Within r2SCAN+rVV10, the reaction O-H* + Ru(tmm)(CO)3 → O-Ru(CO)3(tmm·H)* (Ru(tmm)(CO)3 = tricarbonyl(trimethylenemethane)ruthenium) at a full inhibitor layer of aniline (bound by aniline + OH* → C6H6N* + H2O; 2.3 per nm²), less one molecule per cell, on hydroxylated m-ZrO2(-111), bridging OH coverage 4.5 nm⁻² (in-plane cell area 1.33 nm²) (remark: other bonds change too) is found to have a Bader charge of the reacting O atom at the transition state of -1.23 e, a Bader charge of the reacting H atom at the transition state of 0.45 e, a Bader charge of the reacting Ru atom at the transition state of 0.91 e and a Bader charge of the reacting C atom at the transition state of -0.31 e. Within r2SCAN+rVV10, the reaction [CH3O3S]* + Mo(CO)6 → [CH3O3S]Mo(CO)5* + CO at a full inhibitor layer of methanesulfonic acid (bound by MeSO3H → CH3SO3* + ½ H2; 6.1 per nm²), less one molecule per cell, on bare tungsten(110) (in-plane cell area 1.48 nm²) is found to have a Bader charge of the reacting O atom at the transition state of -1.41 e, a Bader charge of the reacting Mo atom at the transition state of 1.45 e and a Bader charge of the reacting C atom at the transition state of 1.16 e. Within r2SCAN+rVV10, the reaction O-[C5H13O2Si]* + HfI4 → O-HfI3* + [C5H13O2Si]I at a full inhibitor layer of trimethoxy(propyl)silane (bound by Si(nPr)(OMe)3 + H* → SiC5H13O2* + CH4O; 2.8 per nm²) on amorphous SiO2 with 4.1 OH per nm² (1.45 nm² cell) (remark: an unconfirmed saddle; one patch of a glass that a learned potential made; the slab has a lower form) is found to have a Bader charge of the reacting O atom at the transition state of -1.56 e, a Bader charge of the reacting Si atom at the transition state of 3.14 e, a Bader charge of the reacting Hf atom at the transition state of 2.27 e and a Bader charge of the reacting I atom at the transition state of -0.56 e. Within r2SCAN+rVV10, the reaction O-H* + Hf(NMe2)4 → O-Hf(NMe2)3* + HNMe2 (Hf(NMe2)4 = tetrakis(dimethylamido)hafnium) at a full inhibitor layer of trimethoxy(propyl)silane (bound by Si(nPr)(OMe)3 + H* → SiC5H13O2* + CH4O; 1.6 per nm²) on a-Ta2O5 slab with 4.7 surface OH per nm² (in-plane cell area 1.27 nm²) (remark: one patch of a glass that a learned potential made; other bonds change too; the slab has a lower form) is found to have a Bader charge of the reacting O atom at the transition state of -1.29 e, a Bader charge of the reacting H atom at the transition state of 0.56 e, a Bader charge of the reacting Hf atom at the transition state of 2.53 e and a Bader charge of the reacting N atom at the transition state of -1.24 e. The reaction O-[C3H9Si]* + HfCl4 → O-HfCl3* + [C3H9Si]Cl at a full inhibitor layer of (dimethylamino)trimethylsilane (bound by SiMe3(NMe2) + H* → SiC3H9* + C2H7N; 3.4 per nm²) on a-InGaZnO4 slab with 6.9 surface OH per nm² (in-plane cell area 1.16 nm²) was studied in r2SCAN+rVV10 (remark: one patch of a glass that a learned potential made; the slab has a lower form), where its Bader charge of the reacting O atom at the transition state equals -1.31 e, its Bader charge of the reacting Si atom at the transition state equals 2.92 e, its Bader charge of the reacting Hf atom at the transition state equals 2.50 e and its Bader charge of the reacting Cl atom at the transition state equals -0.74 e. Within r2SCAN+rVV10, the reaction C6H9* + H2O → hexyne + OH* at a full inhibitor layer of 3-hexyne (bound by hexyne → C6H9* + ½ H2; 2.7 per nm²) on bare copper(111) (in-plane cell area 1.48 nm²) is found to have a Bader charge of the reacting O atom at the transition state of -1.15 e and a Bader charge of the reacting H atom at the transition state of 0.46 e. Within r2SCAN+rVV10, the etch step CHF3(g) → CF2 (near the surface, with no covalent bond to it) + F (on 1 Al) + H (on 1 O) (CHF3 breaking its C-F bond) on clean α-Al2O3(0001) (1.37 nm² slab cell) is found to have a Bader charge of the reacting O atom at the transition state of -1.61 e, a Bader charge of the reacting Al atom at the transition state of 2.59 e, a Bader charge of the reacting C atom at the transition state of 1.43 e and a Bader charge of the reacting F atom at the transition state of -0.79 e. Within r2SCAN+rVV10, the reaction HfCl4 → HfCl3* + Cl* on bare amorphous HfO2 surface (in-plane cell area 1.19 nm²) (remark: an unconfirmed saddle; one patch of a glass that a learned potential made; other bonds change too) is found to have a Bader charge of the reacting O atom at the transition state of -1.34 e and a Bader charge of the reacting Cl atom at the transition state of -0.71 e. Within r2SCAN+rVV10, the reaction O-[C4H12NSi]* + MoCl5 → O-MoCl4* + [C4H12NSi]Cl* at a full inhibitor layer of bis(dimethylamino)dimethylsilane (bound by SiMe2(NMe2)2 + H* → SiC4H12N* + C2H7N; 2.0 per nm²), less one molecule per cell, on a-TiO2 slab with 4.1 surface OH per nm² (in-plane cell area 1.46 nm²) (remark: an unconfirmed saddle; one patch of a glass that a learned potential made) is found to have a Bader charge of the reacting O atom at the transition state of -1.24 e, a Bader charge of the reacting Si atom at the transition state of 2.99 e, a Bader charge of the reacting Mo atom at the transition state of 2.23 e and a Bader charge of the reacting Cl atom at the transition state of -0.63 e. The reaction Ru(tmm)(CO)3 → Ru(tmm)(CO)2* + CO (Ru(tmm)(CO)3 = tricarbonyl(trimethylenemethane)ruthenium) on amorphous WO3 with 4.1 OH/nm² (model of the native oxide on W) (in-plane cell area 1.46 nm²) was studied in r2SCAN+rVV10 (remark: one patch of a glass that a learned potential made), where its Bader charge of the reacting O atom at the transition state equals -0.91 e, its Bader charge of the reacting Ru atom at the transition state equals 0.91 e and its Bader charge of the reacting C atom at the transition state equals 1.14 e. Within r2SCAN+rVV10, the reaction [CHO2]* + Ru(tmm)(CO)3 → [CHO2]Ru(tmm)(CO)2* + CO (Ru(tmm)(CO)3 = tricarbonyl(trimethylenemethane)ruthenium) at a full inhibitor layer of HCOOH (bound by HCOOH + NH2* → CHO2* + NH3; 4.3 per nm²) on amorphous Si3N4, surface groups: 4.3 NH2/nm² + 4.3 NH/nm² (in-plane cell area 1.16 nm²) (remark: an unconfirmed saddle; one patch of a glass that a learned potential made; the slab has a lower form) is found to have a Bader charge of the reacting O atom at the transition state of -1.21 e, a Bader charge of the reacting Ru atom at the transition state of 0.90 e and a Bader charge of the reacting C atom at the transition state of 1.16 e. The reaction O-H* + MoCl5 → O-MoCl4* + HCl at a full inhibitor layer of (dimethylamino)trimethylsilane (bound by SiMe3(NMe2) + H* → SiC3H9* + C2H7N; 2.8 per nm²), less one molecule per cell, on Cu2O(100) with 5.6×10¹⁴ cm⁻² bridging OH (copper native oxide model) (in-plane cell area 1.43 nm²) was studied in r2SCAN+rVV10, where its Bader charge of the reacting O atom at the transition state equals -1.08 e, its Bader charge of the reacting H atom at the transition state equals 0.40 e, its Bader charge of the reacting Mo atom at the transition state equals 1.97 e and its Bader charge of the reacting Cl atom at the transition state equals -0.37 e. Within r2SCAN+rVV10, the reaction [C2H5O]* + Ru(dmbd)(CO)3 → [C2H5O]Ru(dmbd)(CO)2* + CO (Ru(dmbd)(CO)3 = tricarbonyl(2,3-dimethylbutadiene)ruthenium) at a full inhibitor layer of ethanol (bound by EtOH → C2H5O* + ½ H2; 5.7 per nm²) on bare ruthenium(0001) (in-plane cell area 1.57 nm²) (remark: a spectator ligand has slipped on or left its metal; an unconfirmed saddle) is found to have a Bader charge of the reacting O atom at the transition state of -1.13 e, a Bader charge of the reacting Ru atom at the transition state of 0.86 e and a Bader charge of the reacting C atom at the transition state of 1.18 e. Within r2SCAN+rVV10, the reaction OH* + H2 → H* + H2O on a-MoO3 with 4.1 OH/nm² (Mo native oxide model) (in-plane cell area 1.46 nm²) (remark: one patch of a glass that a learned potential made) is found to have a Bader charge of the reacting O atom at the transition state of -1.13 e.